Calculated properties

formula; theory; remark; ρ (insulator) [g cm⁻³]; electronic dielectric constant of the gate insulator
a-Al₀.₈Si₀.₂O₀.₉₇N₀.₄₂ on top of GaN; r²SCAN; a learned potential made the glass; 2.76; 2.94
a-Mg₀.₉Zr₀.₁O₁.₁ on top of 4H-SiC; r²SCAN; a learned potential made the glass; 3.23; 3.06